| Compound | Case | Functional | Remark | Isotropic ¹¹⁹Sn hyperfine coupling a [MHz] | Axial ¹¹⁹Sn hyperfine coupling b (A∥ = a + 2b) [MHz] |
|---|---|---|---|---|---|
| tetragonal rutile tin(IV) oxide | complex of a Ga-on-Sn substitution and a H interstitial defect, charge +1, spin 1/2, about C1 symmetry, nucleus: Sn with 6 O at 2.02 to 2.18 Å, 2.18 Å from the atom with the most spin | r2SCAN on HSE06 geometries | the isotropic part lacks core polarization | 126 | 5.58 |